{"compound": "Ba2SrTe3", "space_group": "Immm", "method": "r2SCAN+rVV10", "average Ba Bader charge [e]": 1.41, "average Sr Bader charge [e]": 1.50, "average Te Bader charge [e]": -1.44}
{"compound": "PrIr2Ge2", "space_group": "No. 129", "method": "DFT-r2SCAN", "shear modulus μ [GPa]": 59.1, "modulus of elasticity in tension [GPa]": 159, "Poisson ratio (ν)": 0.34, "density ρ [g/cm3]": 12.1, "bulk modulus [GPa]": 167, "universal anisotropy factor A_U": 0.08}
{"compound": "BaCuO2", "space_group": "No. 194", "method": "DFT-r2SCAN", "bulk modulus B [GPa]": 53, "measured": "BaCuO2 (Im-3m): bulk modulus 114 GPa"}
{"compound": "Sr2Ca2Bi2Se", "space_group": "No. 139", "method": "r2SCAN shifted to the HSE06 gap + spin-orbit coupling", "calculated onset energy in excess of the band gap E_g [eV]": 0.21, "direct absorption onset at α = 10 μm⁻¹ [eV]": 1.41, "direct optical absorption coefficient α at λ = 589 nm [per μm]": 26, "ideal solar cell efficiency for a 0.5 μm thick absorber with direct absorption only [%]": 14.7}
{"compound": "Ni3AlB", "space_group": "No. 194", "method": "DFT-r2SCAN", "average Ni Bader charge [e]": -0.56, "average Al Bader charge [e]": 1.81, "average B Bader charge [e]": -0.13}
{"compound": "BaPd2GaAl2", "space_group": "Cmcm", "method": "DFT-r2SCAN", "worst-axis ρ_0λ [×10⁻¹⁶ Ω m²]": 26.5}
{"compound": "Sc3NbN4", "space_group": "No. 65", "method": "DFT-r2SCAN", "bare plasma frequency ω_pl [eV]": 5.20, "root-mean-square Fermi velocity [×10⁵ m/s]": 6.95, "λ × ρ_0 [×10⁻¹⁶ Ω m²]": 13.2, "minimum plasma frequency [eV]": 4.68, "maximum Drude plasma frequency [eV]": 5.50, "resistivity–mean free path product along the best axis [×10⁻¹⁶ Ω m²]": 12.0}
{"compound": "ScMg5Cu6", "space_group": "No. 65", "method": "DFT-r2SCAN", "average atomic basin volume of scandium from Bader analysis [Å³]": 11.2, "average atomic basin volume of magnesium from Bader analysis [Å³]": 5.9, "average atomic basin volume of copper from Bader analysis [Å³]": 24.3}
{"compound": "PrOsH5", "space_group": "No. 63", "method": "DFT-r2SCAN", "remark": "4f levels left out", "E_hull [meV/atom]": 0.0, "density ρ [g/cm3]": 8.28, "heat of formation with spin-orbit effects included [eV atom⁻¹]": -0.480}
{"compound": "C17H9ClO3", "space_group": "No. 2", "method": "r2SCAN+rVV10", "electron effective mass at 17° from the b axis [m_0]": 3.2, "electron m* at 5° relative to the a axis [m_0]": 8.4}
{"compound": "Ba2Ag2In", "space_group": "No. 12", "method": "DFT-r2SCAN", "electronic DOS at the Fermi energy [per eV per atom]": 0.53}
{"compound": "SrAu2Si", "space_group": "No. 63", "method": "DFT-HSE06", "calculated band gap [eV]": 0.00}